Simulation summary

Task: estimate the PBEsol on HSE06 geometries result for an oxygen–zirconium divacancy in baddeleyite (zirconium dioxide) (charge -3, spin 1/2, on the O site with 3 Zr at a mean 2.09 Å, about C1 symmetry, nucleus: Zr with 6 O at 2.05 to 2.27 Å, 3.43 Å from the atom with the most spin) (remark: not checked against measurements).
Answer: quadrupole interaction constant eQV_zz/h for zirconium-91 -49.1 MHz

Task: estimate the PBEsol on HSE06 geometries result for the Zr vacancy in monoclinic HZO (HfZrO4) in Pc (polar orthorhombic phase, Hf and Zr in alternate (001) planes, charge -1, spin 1/2, about C1 symmetry, nucleus: Zr with 7 O at 2.09 to 2.32 Å, 2.98 Å from the atom with the most spin) (remark: the state is in doubt).
Answer: quadrupole interaction constant eQV_zz/h for zirconium-91 -35.5 MHz and spin density integrated over the atom's Voronoi cell 0.009 electrons